First-principles data

[r2SCAN+rVV10] amorphous SiBCN with 8% H (modelled as Si28B24N54C8H10), reaction B-C + H2 → B-H + H-C of one molecule with one B-C bond, at one 1.55 Å bond picked as typical, with the attacked B bonded to 2 N and 1 C, and the leaving C to 2 B and 2 Si at angles of 99°, 111° and 118° to the bond (remark: not checked against measurements; the glass is a bond-switching model; this glass's gap and easiest reactions may be those of defects): energy of the molecule beside the bond before it reacts (relative to the free gas and the empty glass) = -0.12 eV